First-principles data

r²SCAN+rVV10 predicts that HBr-adsorbed GaN(10-10) (surface density 6.1 HBr nm⁻², no preadsorbed species) (surface unit cell of 0.99 nm²) has a mean QTAIM (Bader) atomic charge of added H bonded to 1 N of 0.41 e and an average H–N bond length of added H bonded to 1 N of 1.026 Å.